First-principles data

According to PBEsol on HSE06 geometries, Zn on C's site in C (Fd-3m) (charge -1, spin 1/2, about C3v symmetry, nucleus: C with 3 C at 1.49 Å and 1 Zn at 1.85 Å, with the most spin) (remark: a mean over unlike nuclei or directions) has a carbon-13 contact hyperfine coupling of 53.5 MHz, a dipolar part of the ¹³C hyperfine interaction, (A∥ − A_iso)/2 of 42.9 MHz and a Voronoi atomic spin population ρ of 0.350 electrons.
According to r²SCAN on HSE06 geometries, the complex formed by Mg incorporated on the Si sublattice and B incorporated on the C sublattice (Mg_Si–B_C) in 4H-silicon carbide (4H polytype, charge 0, spin 1/2, on the hexagonal site of Si and the quasi-cubic site of C, about C1 symmetry, nucleus: C with 3 Si at 1.86 Å and 1 Mg at 2.15 Å, with the most spin) (remark: this charge is never the stable one; in a test radical the isotropic part was over 25% off the all-electron value) has a carbon-13 contact hyperfine coupling of 60.0 MHz and a dipolar part of the ¹³C hyperfine interaction, (A∥ − A_iso)/2 of 39.7 MHz.